1. SiGe(110)/ZrZn2 interface: r2SCAN with HSE06 band edges (remark: this method failed its lab check) electron barrier 0.55 eV, hole barrier 0.48 eV
2. bcc Mo(110)/cubic Ge(110) junction: r2SCAN+rVV10 shortest distance across 2.48 Å, interface dipole -0.16 eV